Ru2BaGe2 (I4/mmm, no. 139) by r2SCAN → B0 65 GPa